Calculated properties

Compound  Case  Theory  Remark  ETS − E(gas-phase reactant) [eV]
reaction Ru(cymene)(tmm)* → Ru(cyclo[C(CH(CH3)2)CHCHC(CH2)CHCH])(tmm)* + H* on Ru(0001) precovered with 3.8 NH per nm²  1.59 nm² cell, cymene: p-cymene, tmm: trimethylenemethane  rev-vdW-DF2  this method missed its lab check on clean surfaces' barriers; any barrier to entering the layer is left out  -0.71